Ca₃IrNi₆B₂ (#12), C_B, 1 in 6 | r²SCAN | DOS near EF (about ±0.4 eV): 0.483 states/eV per atom
Y₃Zn₄Al₇ (#2), neutral V_Zn (9-fold site), 28-atom cell | GGA-PBEsol | DOS near EF (about ±0.4 eV): 0.408 states/eV per atom
Fe₂Al₃Si (#227) | OFR2 | DOS near EF (about ±0.4 eV): 0.568 states/eV per atom
Cu3Sn (P63/mmc), W substituting for Sn, 25% W | r²SCAN+SOC | DOS near EF (about ±0.4 eV): 0.394 states/eV per atom
Y₂IrGa₃ (#194) | r²SCAN+D3(BJ)-ATM+SOC | DOS near EF (about ±0.4 eV): 0.420 states/eV per atom
Sr2Ca6Ir (Fm-3m), Zr substituting for Ca, 1 in 24 | r²SCAN | DOS near EF (about ±0.4 eV): 0.902 states/eV per atom
ZrNbCGe (#164) | r²SCAN-L | DOS near EF (about ±0.4 eV): 0.405 states/eV per atom
Pt5S5Se3Te2 (P3m1), neutral Pt-on-Se antisite (site 2 of 3), 45-atom cell | SCAN+rVV10 | DOS near EF (about ±0.4 eV): 0.256 states/eV per atom
MnCr₂GeSe₆ (#146), neutral Crᵢ, 30-atom cell | GGA-PBEsol | DOS near EF (about ±0.4 eV): 0.428 states/eV per atom | spin polarization near EF: 23.40 % | total spin moment ms of the cell: 31.19 μ_B | highest spin moment of any atom: 3.804 μ_B
Ca₆LaTe₈ (#139), neutral Laᵢ, 30-atom cell | r²SCAN | DOS near EF (about ±0.4 eV): 0.173 states/eV per atom
Fe₃NiGa₁₂ (#38) | r²SCAN | DOS near EF (about ±0.4 eV): 0.216 states/eV per atom | spin polarization near EF: 30.32 % | highest spin moment of any atom: 0.844 μ_B
Mn₃Sn (#194), Be_Sn, 1 in 6 | GGA-PBEsol | DOS near EF (about ±0.4 eV): 1.291 states/eV per atom | spin polarization near EF: 37.79 % | total spin moment ms of the cell: 25.46 μ_B | highest spin moment of any atom: 1.773 μ_B